First-principles data

Calculations on the gas-phase reaction LaCl3(NH3) → LaCl3 + NH3 with PBE0-D3(BJ) (remark: not checked against measurements) yield a bond dissociation enthalpy at 298 K of 115.8 kJ/mol and a reaction entropy at 298 K and 1 bar of 136 J/(mol K).